Calculated properties

CdBe₂S₃ in Cc was studied in GGA-PBEsol, where its energy of formation equals -0.89 eV per atom. Within HSE, a thin film exposing the (010) face of Y₂GeAs (around 11 Å in thickness, indices relative to the ordered structure's axes) is found to have a calculated band gap of 0.00 eV.